Computed values

isolated neutral Be–Xe atom pair, lowest electronic state found, classical scattering by the repulsive part of the potential, by centre-of-mass energy; scalar-relativistic PBE0 (remark: not checked against measurements); momentum transfer cross-section σmt at a collision energy of 100 eV: 2.91 Å²; momentum transfer cross-section σmt at a collision energy of 300 eV: 1.48 Å²; momentum transfer cross-section σmt at a collision energy of 1000 eV: 0.639 Å²; momentum transfer cross-section σmt at a collision energy of 3000 eV: 0.259 Å²
isolated neutral F–Mo atom pair, lowest electronic state found, classical scattering by the repulsive part of the potential, by centre-of-mass energy; scalar-relativistic LDA (remark: not checked against measurements); momentum transfer cross-section σmt at a collision energy of 100 eV: 2.63 Å²; momentum transfer cross-section σmt at a collision energy of 300 eV: 1.62 Å²; momentum transfer cross-section σmt at a collision energy of 1000 eV: 0.846 Å²; momentum transfer cross-section σmt at a collision energy of 3000 eV: 0.387 Å²
isolated neutral Nb–Nb atom pair, lowest electronic state found, classical scattering by the repulsive part of the potential, by centre-of-mass energy; scalar-relativistic r2SCAN (remark: not checked against measurements); momentum transfer cross-section σmt at a collision energy of 100 eV: 4.43 Å²; momentum transfer cross-section σmt at a collision energy of 300 eV: 2.99 Å²; momentum transfer cross-section σmt at a collision energy of 1000 eV: 1.71 Å²; momentum transfer cross-section σmt at a collision energy of 3000 eV: 0.892 Å²
an isolated pair of neutral Co and Ge atoms, lowest electronic state found, classical scattering by the repulsive part of the potential, by centre-of-mass energy; scalar-relativistic MP2 (remark: not checked against measurements; less sure, as one determinant describes the pair poorly; far from CCSD(T), as second order isn't enough); momentum transfer cross-section σmt at a collision energy of 100 eV: 3.51 Å²
isolated neutral Ag–Lu atom pair, lowest electronic state found, classical scattering by the repulsive part of the potential, by centre-of-mass energy; scalar-relativistic MP2 (remark: not checked against measurements); momentum transfer cross-section σmt at a collision energy of 100 eV: 4.97 Å²; momentum transfer cross-section σmt at a collision energy of 300 eV: 3.26 Å²
isolated neutral Ag–Ta atom pair, lowest electronic state found, classical scattering by the repulsive part of the potential, by centre-of-mass energy; scalar-relativistic LDA (remark: not checked against measurements); momentum transfer cross-section σmt at a collision energy of 100 eV: 5.01 Å²; momentum transfer cross-section σmt at a collision energy of 300 eV: 3.32 Å²; momentum transfer cross-section σmt at a collision energy of 1000 eV: 1.97 Å²; momentum transfer cross-section σmt at a collision energy of 3000 eV: 1.12 Å²
an isolated pair of neutral Ge and In atoms, lowest electronic state found, classical scattering by the repulsive part of the potential, by centre-of-mass energy; scalar-relativistic ωB97M-V (remark: not checked against measurements; the basis may hold a barely bound electron too tightly); momentum transfer cross-section σmt at a collision energy of 3000 eV: 0.846 Å²
isolated neutral Mn–Ir atom pair, lowest electronic state found, classical scattering by the repulsive part of the potential, by centre-of-mass energy; scalar-relativistic MP2 (remark: not checked against measurements; less sure, as one determinant describes the pair poorly; far from CCSD(T), as second order isn't enough); momentum transfer cross-section σmt at a collision energy of 100 eV: 3.99 Å²
isolated neutral F–Ge atom pair, lowest electronic state found, classical scattering by the repulsive part of the potential, by centre-of-mass energy; scalar-relativistic MP2 (remark: not checked against measurements); momentum transfer cross-section σmt at a collision energy of 100 eV: 2.52 Å²; momentum transfer cross-section σmt at a collision energy of 300 eV: 1.51 Å²; momentum transfer cross-section σmt at a collision energy of 1000 eV: 0.711 Å²; momentum transfer cross-section σmt at a collision energy of 3000 eV: 0.322 Å²
an isolated pair of neutral Ga and As atoms, lowest electronic state found, classical scattering by the repulsive part of the potential, by centre-of-mass energy; scalar-relativistic ωB97M-V (remark: not checked against measurements); momentum transfer cross-section σmt at a collision energy of 100 eV: 3.69 Å²; momentum transfer cross-section σmt at a collision energy of 300 eV: 2.34 Å²; momentum transfer cross-section σmt at a collision energy of 1000 eV: 1.33 Å²; momentum transfer cross-section σmt at a collision energy of 3000 eV: 0.679 Å²
isolated neutral Cr–W atom pair, lowest electronic state found, classical scattering by the repulsive part of the potential, by centre-of-mass energy; scalar-relativistic LDA (remark: not checked against measurements); momentum transfer cross-section σmt at a collision energy of 100 eV: 3.74 Å²; momentum transfer cross-section σmt at a collision energy of 300 eV: 2.54 Å²; momentum transfer cross-section σmt at a collision energy of 1000 eV: 1.50 Å²; momentum transfer cross-section σmt at a collision energy of 3000 eV: 0.824 Å²
an isolated pair of neutral Li and Ta atoms, lowest electronic state found, classical scattering by the repulsive part of the potential, by centre-of-mass energy; scalar-relativistic ωB97M-V (remark: not checked against measurements); momentum transfer cross-section σmt at a collision energy of 100 eV: 2.10 Å²; momentum transfer cross-section σmt at a collision energy of 300 eV: 1.13 Å²; momentum transfer cross-section σmt at a collision energy of 1000 eV: 0.512 Å²; momentum transfer cross-section σmt at a collision energy of 3000 eV: 0.216 Å²
an isolated pair of neutral H and I atoms, lowest electronic state found, classical scattering by the repulsive part of the potential, by centre-of-mass energy; scalar-relativistic CCSD(T) (remark: not checked against measurements); momentum transfer cross-section σmt at a collision energy of 100 eV: 1.22 Å²; momentum transfer cross-section σmt at a collision energy of 300 eV: 0.568 Å²; momentum transfer cross-section σmt at a collision energy of 1000 eV: 0.210 Å²; momentum transfer cross-section σmt at a collision energy of 3000 eV: 0.0681 Å²
isolated neutral Na–Au atom pair, lowest electronic state found, classical scattering by the repulsive part of the potential, by centre-of-mass energy; scalar-relativistic PBE0 (remark: not checked against measurements); momentum transfer cross-section σmt at a collision energy of 100 eV: 3.79 Å²; momentum transfer cross-section σmt at a collision energy of 300 eV: 2.27 Å²; momentum transfer cross-section σmt at a collision energy of 1000 eV: 1.17 Å²; momentum transfer cross-section σmt at a collision energy of 3000 eV: 0.584 Å²
isolated neutral Be–Cl atom pair, lowest electronic state found, classical scattering by the repulsive part of the potential, by centre-of-mass energy; scalar-relativistic MP2 (remark: not checked against measurements); momentum transfer cross-section σmt at a collision energy of 100 eV: 1.81 Å²; momentum transfer cross-section σmt at a collision energy of 300 eV: 0.839 Å²; momentum transfer cross-section σmt at a collision energy of 1000 eV: 0.326 Å²; momentum transfer cross-section σmt at a collision energy of 3000 eV: 0.111 Å²
isolated neutral Cu–Se atom pair, lowest electronic state found, classical scattering by the repulsive part of the potential, by centre-of-mass energy; scalar-relativistic Hartree-Fock (remark: not checked against measurements); momentum transfer cross-section σmt at a collision energy of 100 eV: 3.62 Å²; momentum transfer cross-section σmt at a collision energy of 300 eV: 2.32 Å²; momentum transfer cross-section σmt at a collision energy of 1000 eV: 1.30 Å²; momentum transfer cross-section σmt at a collision energy of 3000 eV: 0.662 Å²